Computed values

When Ni2Cu7Sn3 (Imm2, No. 44) is calculated with DFT-PBEsol, the density of states within about 0.4 eV of the Fermi level is 0.361 states/eV per atom.
We ran optB88-vdW on Ba2SrCu3As3 (R32, No. 155) (R32-ordered, unlike-pair fraction 67%) and found that its density of states within about 0.4 eV of the Fermi level is 0.287 states/eV per atom.
When Mg4La2AuAg (Amm2, No. 38) is calculated with GAM (remark: doubtful: the average over energy may be far from the value at the Fermi level itself, and can even change the other way), the density of states within about 0.4 eV of the Fermi level is 0.915 states/eV per atom.
When Ta2VSnSe8 (P3m1, No. 156) is calculated with DFT-r2SCAN, the density of states within about 0.4 eV of the Fermi level is 0.439 states/eV per atom, the spin polarisation near the Fermi level is 34.30 % and the largest spin moment on one atom is 1.411 μB.
We ran DFT-r2SCAN on BaCoBi2 (Cmcm, No. 63) (ferromagnetic (100) sheets with alternating magnetization) (remark: doubtful: the run may have ended in a false, metastable or unconverged electronic or spin state) and found that its density of states within about 0.4 eV of the Fermi level is 0.718 states/eV per atom, its largest spin moment on one atom is 1.518 μB and its energy relative to the ferromagnetic start is 75.99 meV per Co atom.
We ran WC on VTi2Si3C6 (P3m1, No. 156) (at a pressure of 6 GPa) and found that its density of states within about 0.4 eV of the Fermi level is 0.299 states/eV per atom.
When HfScIr2 (P42/mmc, No. 131) is calculated with MS-B86bl, the density of states within about 0.4 eV of the Fermi level is 0.676 states/eV per atom.
We ran rev-vdW-DF2 on NbPt3S4Se4 (P-6m2, No. 187) and found that its density of states within about 0.4 eV of the Fermi level is 0.616 states/eV per atom.
We ran DFT-r2SCAN on Pd3Au2Al (Cmmm) and found that its density of states within about 0.4 eV of the Fermi level is 0.276 states/eV per atom.
We ran DFT-r2SCAN on Pt5Ni (P4/mmm, No. 123) (ferromagnetic (100) sheets with alternating magnetization) and found that its density of states within about 0.4 eV of the Fermi level is 1.272 states/eV per atom and its largest spin moment on one atom is 1.012 μB.
We ran DFT-PBEsol on Sn2ZnSSe2 (Cmc21, No. 36) (cell parameters taken from Cd2ZnSSe2) and found that its density of states within about 0.4 eV of the Fermi level is 0.183 states/eV per atom.
We ran DFT-r2SCAN on MnCoPd2Ni8 (P-1, No. 2) ((001)-plane biaxial strain: +2.4%, cell clamped out of plane) (remark: doubtful: the cells may be in different spin or electronic states, so their differences needn't come from the stated change) and found that its density of states within about 0.4 eV of the Fermi level is 0.880 states/eV per atom and its spin polarisation near the Fermi level is -65.98 %.
When W2CoIr (Pmma, No. 51) is calculated with optPBE-vdW, the density of states within about 0.4 eV of the Fermi level is 0.803 states/eV per atom.
We ran DFT-PBEsol on Mg2Ge3ZnS6 (P2/m, No. 10) (at a pressure of 9 GPa) and found that its density of states within about 0.4 eV of the Fermi level is 0.068 states/eV per atom.
We ran DFT (LDA) on Ru2VO6 (P42/mnm, No. 136) (cell parameters taken from Ta2VO6) and found that its density of states within about 0.4 eV of the Fermi level is 0.868 states/eV per atom.
When Cd3Zn3SeTe5 (P2/m, No. 10) (at a pressure of 6 GPa) is calculated with DFT-r2SCAN, the density of states within about 0.4 eV of the Fermi level is 0.324 states/eV per atom.